CHCHCHCHCHCHCCH adsorbed on the Cu(111) surface by rev-vdW-DF2 → shortest C-Cu distance (adsorbate C, surface Cu) 1.99 angstrom, maximum C–C bond distance in the adsorbate 1.44 angstrom